Simulation summary

cubic Ti3AlC (Pm-3m, #221), germanium atom occupying an aluminum lattice site, 1 in every 8 substituted by PBEsol -> a-axis lattice constant 4.136 Å, doped-site bond distance d_avg, averaged over the 12 nearest neighbours 2.899 Å, change in cell volume per atom -0.347 %
monoclinic Sn2SiS4 (P2_1/c, #14), antimony atom occupying a tin lattice site (3-fold site), 1 in every 8 substituted by rev-vdW-DF2 (remark: doubtful) -> a-axis lattice constant 8.227 Å, change in cell volume per atom -0.542 %